Crystal; Space group; System; Theory; Remark; Result
Ru at the Σ7 (321)[-111] STGB of bcc Mo; -; one segregated atom for every 0.93 nm² of boundary; RPBE; the same calculation in r2SCAN missed its lab check; minimum segregation energy over all sites, relative to a substitutional site in bulk Mo (negative if bound) -0.90 eV
P-doped amorphous SiO2 (PSG) with eight Si atoms for every P atom (simulation cell Si32P4O74); -; reaction Si-O + NH3 → Si-NH2 + H-O of one molecule with one Si-O bond, at one 1.63 Å bond picked for a low transition state and for a low product, with the attacked Si bonded to 4 O, and the leaving O to 1 P and 1 Si at an angle of 155° to the bond; r2SCAN+rVV10; "not checked against measurements; the glass is a bond-switching model"; energy of the pre-reaction complex relative to the gas-phase molecule and the bare glass -0.74 eV
polar Pca2₁ ZrO2 with cation-site Gd and anion-site F fractions of 6.25% and 3.12% respectively; -; 0 GPa, Zr30Gd2O62F2 quasirandom supercell, single configuration, single domain, 1-axis on the long axis, 3-axis on the polarization vector as defined from cubic fluorite; DFT-HSE06; not checked against measurements; "stiffness matrix element C11 328 GPa; stiffness matrix element C22 389 GPa; stiffness matrix element C33 387 GPa; stiffness matrix element C23 130 GPa; stiffness matrix element C13 98 GPa; stiffness matrix element C12 129 GPa"
free-standing porous graphene (one hexagon of six atoms removed, all 6 edge atoms singly H-terminated) with one N2 molecule on it; -; -; RPBE-D3(0) on r2SCAN+rVV10 geometries; r2SCAN+rVV10 missed its lab check on the few such cases measured; E_ads (physisorption, negative = bound) -0.155 eV
Ru; P63/mmc; randomly placed interstitial C atoms, 12.0 per 100 lattice sites; LDA on PBEsol geometries; -; density of states at the Fermi level 0.88 states/(eV atom)
In-Ga-O in the amorphous phase (In:Ga at. ratio 1:2); -; "O atom (bonded to 2 In and 1 Ga; 3.40 Å from the defect) at an O vacancy (charge 0; the missing O was bonded to 4 In; nearest metals In at 1.9 Å, In at 2.1 Å, In at 2.2 Å, Ga at 3.3 Å and In at 3.6 Å)"; LAK on r2SCAN geometries; "such values missed their lab check; a learned potential made the glass"; ¹⁷O C_Q 3.25 MHz
ZnMe2 adsorbed on bare amorphous InGaZnO4; -; coverage 0.86 per nm², reacted: split into ZnCH3 (on O) and CH3 (on In), 1 Zn-C bond opened; HSE06-D3//r2SCAN+rVV10; "not checked against measurements; one small patch, and a learned potential made the glass; other products may be lower"; reaction energy for chemisorption from the gas, with reaction at the surface (negative = exothermic) -2.53 eV
slab model of the orthorhombic Pca21 HfO2 (011) surface (free-standing, 6 cation layers); -; polar axis along c, clean surfaces; HSE06 on r2SCAN+rVV10 geometries; "this method missed its lab check; it may have no barrier to the lower form; only metastable; the k-mesh can miss a band edge"; "ionisation energy from the bulk band edge (polarisation's positive face) 6.69 eV; ionization energy (IE) from the bulk VBM at the face with negative polarization charge 8.09 eV"